{"compound": "tetragonal Ge4Ni3OsPm2", "space_group": "P-4m2", "system": "point defect V_Pm (q = 0), Pm-rich conditions", "method": "DFT-r2SCAN", "defect formation energy (no ionic relaxation) [eV]": 4.58, "change in total magnetic moment excluding 4f moments [μ_B]": 0.0}
{"compound": "Heusler Cu2GaSc", "space_group": "Fm-3m", "system": "point defect V_Cu (q = 0), Cu-rich conditions", "method": "DFT-r2SCAN", "defect formation energy (no ionic relaxation) [eV]": 0.61, "ΔM_tot [μ_B]": 0.0}
{"compound": "orthorhombic Ba4Cu6La2O13", "space_group": "Fmmm", "system": "point defect V_Cu (q = 0), 16m site (0, 0.25, 0.32), in the Cu-rich limit", "method": "DFT-r2SCAN", "defect formation energy (no ionic relaxation) [eV]": 3.16}
{"compound": "monoclinic BaGa2Pt2", "space_group": "P21/c", "system": "point defect V_Ba (q = 0), Ba-rich conditions", "method": "DFT-r2SCAN", "defect formation energy (no ionic relaxation) [eV]": 3.62, "ΔM_tot [μ_B]": 0.0}